r²SCAN predicts that rock salt indium monotelluride (uniaxial [110] strain of +2%, laterally clamped) has a mean distance to the nearest neighbour of 3.116 Å, a shortest distance from Te to its first shell of neighbours of 3.116 Å and a longest distance from Te to its first shell of neighbours of 3.147 Å.